RPBE on r2SCAN geometries gives substitutional K on the Ta site in amorphous Ta50Si20N30 (arithmetic mean over sites) (remark: not checked against measurements; a learned potential made the glass; some hops differ from the host atom's; only 2 sites gave a value; sites were chosen for an easy hop of the host's atom) a binding energy to a neighboring Ta vacancy (positive = attractive) of 1.33 eV. RPBE on r2SCAN geometries gives substitutional Nb on the Ta site in amorphous Ta50N32O18 (arithmetic mean over sites) (remark: not checked against measurements; a learned potential made the glass; sites were chosen for an easy hop of the host's atom) a binding energy to a neighboring Ta vacancy (positive = attractive) of -0.10 eV, an E_m (hop into adjacent Ta vacancy) of 1.34 eV and a Q − Q_self for the vacancy hop, with Ta as the self-diffusing atom (barrier difference less binding) of 0.03 eV. r2SCAN meta-GGA gives substitutional Ag on the Ta site in amorphous Ta50N32O18 (arithmetic mean over sites) (remark: not checked against measurements; a learned potential made the glass; some hops differ from the host atom's; only 2 sites gave a value; sites were chosen for an easy hop of the host's atom) a binding energy to a neighboring Ta vacancy (positive = attractive) of -0.02 eV. r2SCAN meta-GGA predicts that substitutional Sb on the Ta site in amorphous Ta39Al14N47 (arithmetic mean over sites) (remark: not checked against measurements; a learned potential made the glass; some hops don't start from their lowest state; some hops differ from the host atom's; sites were chosen for an easy hop of the host's atom) has a binding energy to a neighboring Ta vacancy (positive = attractive) of -0.28 eV and a Q − Q_self for the vacancy hop, with Ta as the self-diffusing atom (barrier difference less binding) of -0.15 eV. PBEsol on r2SCAN geometries gives substitutional V on the Ta site in amorphous Ta50C25N25 (arithmetic mean over sites) (remark: not checked against measurements; a learned potential made the glass; sites were chosen for an easy hop of the host's atom) a binding energy to a neighboring Ta vacancy (positive = attractive) of -0.29 eV, an E_m (hop into adjacent Ta vacancy) of 1.06 eV and a Q − Q_self for the vacancy hop, with Ta as the self-diffusing atom (barrier difference less binding) of 0.03 eV.